DFT results

Formula, System, Method, Remark, Result
"amorphous HfO2 surface with 6.7 nm⁻² OH, modified by OH→Cl replacement at 6.7 nm⁻²", "recoil ejection of HfCl from the surface, outward-normal kick to HfCl (2× Hf-O, 3× Hf-Cl surface bonds, Hf at −2.37 Å relative to the highest atom), 1.19 nm² cell area, 0 K, one trajectory, 15.26 eV recoil, fragment comprising the kicked atoms and ligands that remained bound to them, less any that dissociated", r²SCAN molecular dynamics, a learned potential made the glass, total on-site magnetic moment of the departing fragment's atoms at 15.14 fs 0.00 Bohr magnetons; total on-site magnetic moment of the departing fragment's atoms at 31.43 fs 0.00 Bohr magnetons; total on-site magnetic moment of the departing fragment's atoms at 48.28 fs 0.00 Bohr magnetons; total on-site magnetic moment of the departing fragment's atoms at 68.64 fs 0.00 Bohr magnetons; total on-site magnetic moment of the departing fragment's atoms at 95.64 fs 0.00 Bohr magnetons; total on-site magnetic moment of the departing fragment's atoms at 126.54 fs 0.00 Bohr magnetons
"reconstructed a-SiO2 surface with OH, further modified with 2.8 HF per nm²", "recoil ejection of SiF2 from the surface, simulated at 0 K in a 1.45 nm² cell, one trajectory: SiF2 (2 Si-O bonds to the surface, Si 3.09 Å below the highest atom) kicked as a whole along the outward normal with 20.83 eV, the departing fragment being the kicked atoms plus any ligands held on them, less any that have broken away", r²SCAN molecular dynamics, a learned potential made the glass, total on-site magnetic moment of the departing fragment's atoms at 105.17 fs 0.00 Bohr magnetons